monoclinic As5 Bi1 Y6 (C2/m) was studied in PBEsol (remark: without LO-TO splitting), where its highest zone-center phonon frequency equals 215 cm-1.

Within PBEsol, trigonal S3 Sr1 Y2 (P-3m1) is found to have a density of states within about 0.4 eV of the Fermi level of 0.313 states/eV per atom.

Within r2SCAN, the (100) surface of tetragonal Pd6 Sn1 Te2 (I4mm) (8.0 Å thick film) is found to have a work function of 4.65 eV.

The (100) surface of NaNpCO5 (Pmn21) (7.3 Å film) was studied in PBEsol, where its surface energy equals 0.91 J/m2.

Within SevenNet-0 (machine-learned potential), the (100) surface of monoclinic Nb3 Rh7 (C2/m) (6.9 Å thick film) is found to have a surface energy of 2.13 J/m2.

Sr3ScFe2O9 (P-3m1) was studied in PBEsol, where its density of states within about 0.4 eV of the Fermi level equals 0.248 states/eV per atom, its spin polarisation near the Fermi level equals -66.70 % and its largest spin moment on one atom equals 1.901 μB.

A neutral vacancy on the Ge sublattice (V_Ge) in monoclinic Ge1 Mg2 N4 Sn1 (Pc) (32-atom host supercell) was studied in PBEsol, where its mean outward shift of the defect site's first shell of neighbours equals 0.236 Å and its largest shift of a host atom equals 0.273 Å.

orthorhombic Cu5 Ni3 (Fmmm) was studied in rMS-RPBEl, where its density of states within about 0.4 eV of the Fermi level equals 1.064 states/eV per atom.

Within HSE03, CsCl-type CaPd is found to have a density of states within about 0.4 eV of the Fermi level of 0.340 states/eV per atom.

Within LDA, tetragonal Si2 Ta1 (I4/mmm) is found to have a density of states within about 0.4 eV of the Fermi level of 0.287 states/eV per atom.

Within PBEsol, tetragonal Ba2 Mg1 Sr1 (P4/mmm) is found to have a volume of 47.8 Å³/atom.

cubic Cs1 F3 V1 (Pm-3m) was studied in r2SCAN, where its lattice constant a equals 4.266 Å.